{"compound": "Ni₂Si", "space_group": "Pnma", "system": "Mo(Si) defect, rich limits set by the pure elements or spontaneous vacancies, ignoring other compounds", "method": "PBEsol on r2SCAN geometries", "remark": "not checked against measurements", "solution energy (Ni-rich, Mo from bulk Mo) [eV]": 1.10, "solution energy (Si-rich, Mo from bulk Mo) [eV]": 2.98}
{"compound": "free pair of neutral rhenium and osmium atoms", "system": "lowest electronic state found, relative to the separate atoms", "method": "scalar-relativistic ωB97M-V", "remark": "not checked against measurements; lacks spin-orbit coupling, which matters here", "interaction energy (1.1 Å apart) [eV]": 171.0, "interaction energy (1.2 Å apart) [eV]": 102.4, "interaction energy (1.3 Å apart) [eV]": 60.05, "interaction energy (1.4 Å apart) [eV]": 34.10, "interaction energy (1.5 Å apart) [eV]": 18.35, "interaction energy (1.6 Å apart) [eV]": 8.942}
{"compound": "the gas-phase protolysis TiBr4 + CH3OH → Ti(CH3O)Br3 + HBr", "method": "ωB97M-V//ωB97X-D3(BJ)", "remark": "this method missed its lab check on transition metals' reaction enthalpies", "Gibbs energy of reaction at 300 °C and 1 bar [kJ/mol]": -28.7, "Gibbs energy of reaction at 400 °C and 1 bar [kJ/mol]": -29.0}
{"compound": "alpha-Al₂O₃", "system": "Agᵢ defect, charge +2, spin 1/2, about Ci symmetry, nucleus: Al with 6 O at 1.82 to 1.99 Å, 3.71 Å from the atom with the most spin, mean of 2 alike", "method": "DFT-HSE06", "remark": "the isotropic part lacks core polarization", "isotropic ²⁷Al hyperfine coupling a [MHz]": 1.70, "axial ²⁷Al hyperfine coupling b (A∥ = a + 2b) [MHz]": 0.91}